Calculated properties

With r2SCAN with HSE06 band edges, we obtain for a substitutional Pb impurity at the Bi site (Pb_Bi) in BiO3Y (R3c, #161) (at the chemical potential limit most favorable to the defect) (remark: further charges may be stable) a midgap formation energy of -0.24 eV.
With r2SCAN with HSE06 band edges, we obtain for O on N's site in BeAl2SiN4 (I-42m) (in the growth that favours it most) a midgap formation energy of -0.19 eV.
Calculations on interstitial Mg (Mg_i) in Cd3MgO4 (Pmmm, #47) (at the chemical potential limit most favorable to the defect) with r2SCAN with HSE06 band edges (remark: further charges may be stable) yield a midgap formation energy of 2.08 eV.
With r2SCAN with HSE06 band edges, we obtain for Nb on Ti's site in Pb2ZrTiO6 (R3m) (in the growth that favours it most) (remark: further charges may be stable) a midgap formation energy of -0.38 eV.
Calculations on Rb on the Tm site (Rb_Tm) in O2RbTm (R-3m, #166) (at the chemical potential limit most favorable to the defect) with r2SCAN with HSE06 band edges (remark: further charges may be stable) yield a midgap formation energy of 0.48 eV.
With r2SCAN with HSE06 band edges, we obtain for Pt on La's site in BaLa2PtO5 (P4/mbm) (in the growth that favours it most) a midgap formation energy of 1.39 eV.
Calculations on a substitutional O impurity at the F site (O_F) in CaF6Sn2 (P-1, #2) (Wyckoff position 2i (0.41, 0.94, 0.11), at the chemical potential limit that most favours the defect) with r2SCAN+rVV10 with HSE06 band edges yield a midgap formation energy of 0.78 eV.
With r2SCAN with HSE06 band edges, we obtain for a substitutional Cl impurity at the O site (Cl_O) in low-BaO5Si2 (position 8d, fractional coordinates 0.09, 0.04, 0.76, growth limit with the lowest E_form for this defect) a midgap formation energy of 1.03 eV.